DFT results

VAg3 (space group Pm-3m, #221) by PBE => net moment 0.88 μB/atom
TiSi2C3 (space group P3m1, #156), -4.5% biaxial strain parallel to (0001) by GLLB-SC => theoretical band gap 1.41 eV
GeSi7 (space group R3m) by PET-OMAD-S (machine-learned potential) => volume 20.3 Å³/atom
Ba4P2FCl (space group C2/m, #12), +0.5% biaxial strain parallel to (010) by PBEsol => longest distance from Ba to its first shell of neighbours 3.278 Å, strain normal to the (010) plane -0.333 %
Pb2TeSe (space group Pmc21) by rev-vdW-DF2 => volume 32.3 Å³/atom
AuIn2 (space group R3m, #160), [0001] axis strained uniaxially by -0.75% by PBE => density of states within about 0.2 eV of the Fermi level 0.440 states/eV per atom, mean Fermi velocity 10.68 10⁵ m/s, energy relative to the unstrained cell 0.149 meV/atom, uniaxial stress, positive in tension -0.259 GPa
Cd2SeTe (space group C222, #21), C222-ordered by PBEsol => volume 31.1 Å³/atom
BaMn3Fe4O12 (space group C2/m, #12) by PBE+U => volume 11.0 Å³/atom
Si5Ge3 (space group P-43m, #215), pressurized to 1 GPa by r²SCAN => theoretical band gap 0.68 eV
Cu2CdSnO4 (space group P312, #149), (10-10) biaxial strain, ε∥ = +3%, ε⊥ = 0 by LDA => density of states within about 0.4 eV of the Fermi level 0.214 states/eV per atom
SiSn (space group P3m1, #156), pressurized to 4 GPa by PBE => density of states within about 0.2 eV of the Fermi level 0.146 states/eV per atom
Sr2ZrTiO6 (space group Fm-3m), -2% uniaxial strain along [001] by r²SCAN => density 5.269 g/cm³, mean distance to the nearest neighbour 2.130 Å, shortest distance from Ti to its first shell of neighbours 1.912 Å, longest distance from Ti to its first shell of neighbours 1.967 Å, mean transverse strain 0.438 %
Hg4S2SeTe (space group P3m1, #156) by r²SCAN => lowest optical phonon at the zone centre (negative if imaginary) 14.01 cm⁻¹
HfZrO4 (space group Pmmn), +2% biaxial strain in the (001) plane, other dimensions held by GLLB-SC => mean electron mass 1.14 m_e
HfZr2TiO8 (space group I-42m, #121), [001] axis strained uniaxially by -0.8% by PBE => volume 11.2 Å³/atom
TiYO3 (space group P3m1, #156), pressurized to 20 GPa by PBE => density of states within about 0.2 eV of the Fermi level 0.365 states/eV per atom, spin polarisation near the Fermi level 94.92 %, largest spin moment on one atom 0.843 μB; vs observed: TiYO3 (Pnma) at ambient pressure: ordered moment 0.77 μB (powder, for Ti, low temperature, neutron diffraction)
scandium orthoniobate (space group P-4m2, #115), pressurized to 4 GPa by LDA (remark: doubtful) => mean electron mass 0.59 m_e
Sn2O3 (space group Cmcm), on the lattice of Pb2O3 by r2SCAN+rVV10 => theoretical smallest direct gap 1.468 eV
AlNbN2 (space group R-3m, #166) by LDA (VWN) => density of states within about 0.2 eV of the Fermi level 0.226 states/eV per atom, mean Fermi velocity 4.596 10⁵ m/s
WMoCSi (space group Pmm2, #25), +0.5% biaxial strain parallel to (100) by PET-OMAD-S (machine-learned potential) => volume 12.8 Å³/atom
CaCdSi2O6 (space group C2/c) by LDA => volume 11.8 Å³/atom
Mg5ZnO6 (space group P31m) by HSE06@PBE => theoretical smallest direct gap 4.725 eV
Pt2Ni2GeSi3 (space group Pm, #6), +1.6% biaxial strain parallel to (001) by r²SCAN => density of states within about 0.2 eV of the Fermi level 0.214 states/eV per atom
K2TaVO6 (space group P4/mmm, #123) by HSE03 => theoretical band gap 0.75 eV